First-principles data

1. Li2HgO2 (I4/mmm): r2SCAN net magnetic moment 0.00 μB/atom
2. SrLa4Ti4O15 (P-3c1): r2SCAN net magnetic moment 0.00 μB/atom
3. NaLiNiH5 (Pmmm): r2SCAN net magnetic moment 0.00 μB/atom
4. NbSeCl (R3m): r2SCAN net magnetic moment 0.00 μB/atom
5. Zn2NF (P212121): r2SCAN+rVV10 net magnetic moment 0.00 μB/atom
6. K2SeF6 (P-3m1): r2SCAN net magnetic moment 0.00 μB/atom
7. LiLaMo3O8 (P3m1): LDA net magnetic moment 0.00 μB/atom
8. (H3O)Ge2HBr2 (R3m): r2SCAN+rVV10 net magnetic moment 0.00 μB/atom
9. K3TeF (Pm-3m): r2SCAN net magnetic moment 0.00 μB/atom
10. Na3AuSe2 (R-3c): r2SCAN+rVV10 net magnetic moment 0.00 μB/atom
11. Na2Hg3SnBi4 (Cm): r2SCAN net magnetic moment 0.00 μB/atom
12. LiB3O5 (I-42d): r2SCAN+rVV10 net magnetic moment 0.00 μB/atom
13. CsICl2 (R-3m): PBE net magnetic moment 0.00 μB/atom
14. PbPd(CO3)2 (P-1): r2SCAN net magnetic moment 0.00 μB/atom
15. TlThSe (P4/nmm): r2SCAN net magnetic moment 0.00 μB/atom
16. ordered Hf0.5Ti0.5N (R-3m): r2SCAN net magnetic moment 0.00 μB/atom
17. Ag6ClF2 (P-3m1): r2SCAN+rVV10 net magnetic moment 0.00 μB/atom
18. LaYSn6 (Fm-3m): r2SCAN net magnetic moment 0.00 μB/atom
19. vacancy-ordered double perovskite Cs2TeCl6: r2SCAN+rVV10 net magnetic moment 0.00 μB/atom
20. KPb2Br5 (I4/mcm): r2SCAN+rVV10 net magnetic moment 0.00 μB/atom
21. PbPoO3 (R3c): r2SCAN net magnetic moment 0.00 μB/atom
22. Na2SnAs2 (Pna21): r2SCAN+rVV10 net magnetic moment 0.00 μB/atom
23. Sc2MgRe (Fm-3m): r2SCAN net magnetic moment 0.00 μB/atom
24. TiGa2Ge (I4/mmm): r2SCAN net magnetic moment 0.00 μB/atom
25. Sr2AsCl (C2/c): r2SCAN net magnetic moment 0.00 μB/atom
26. ScTa3N6 (R-3): r2SCAN net magnetic moment 0.00 μB/atom
27. NaSbTe2 (C2/c): r2SCAN net magnetic moment 0.00 μB/atom
28. Li2InBi (Fm-3m): r2SCAN+rVV10 net magnetic moment 0.00 μB/atom
29. AgAuBr2 (C2/m): vdW-DF-cx net magnetic moment 0.00 μB/atom
30. LiAuSe (Fddd): r2SCAN+rVV10 net magnetic moment 0.00 μB/atom
31. Mg2NiPdSb2 (R3m): r2SCAN+rVV10 net magnetic moment 0.00 μB/atom
32. In6Te4Se5 (Cm): PBE net magnetic moment 0.00 μB/atom